Computed values

Os3As2P4 [#58] by r2SCAN => ΔHf -0.49 eV per atom
Cs2Pd3AsSe3 [#160] by the learned potential PET-MAD, at its own relaxed structure and not DFT's => volume from machine-learning force field relaxation without DFT refinement 31.62 Å³/atom, ΔEf (MLIP-only relaxation) -0.755 eV per atom, MLIP E_hull (MLIP-relaxed structure) 56 meV/atom
Pb2TiTcO6 [Pm] by r2SCAN => largest site-resolved magnetic moment 1.51 μB, magnetic polarization J 0.00 T
Rb2CrCl4F2 [#139] by r2SCAN+rVV10 => crystal density 3.09 g/cm^3, energy above the lowest-energy combination of other phases 46 meV/atom, cohesion energy 3.57 eV per atom
KPdCrF6 [Cc] by r2SCAN+U => cell volume per atom 14.1 Å³/atom
Hg3SnSe2F6 [P-3m1] by HSE06 => calculated minimum direct band gap 3.87 eV
tetragonal LaOF [P4/nmm] by HSE06 => calculated minimum direct band gap 6.65 eV, crystal density 5.99 g/cm^3; vs experiment: LaOF (CaF2 type, Fm-3m): density 6 g/cm³ (X-ray density from lattice constants, X-ray diffraction)
Cr3Ni [#221], spin polarisation off by r2SCAN => ΔHf 0.38 eV per atom
K2HgRuCl6 [#225] by r2SCAN+rVV10 (remark: the magnetic order is undecided) => largest site-resolved magnetic moment 0.86 μB, magnetic polarization J 0.00 T, magnitude of the spin polarisation of the Fermi-level density of states 0.0 %, FM stabilisation energy against the most favourable competing order -1 meV per magnetic atom
KSrTiOsO6 [#99] by r2SCAN+U => ΔHf -2.49 eV per atom
Cd4Ga3Al5S16 [I-4] by r2SCANh => ΔHf -1.07 eV per atom
Fe5O6 [#12] by r2SCAN+U => cell volume per atom 10.7 Å³/atom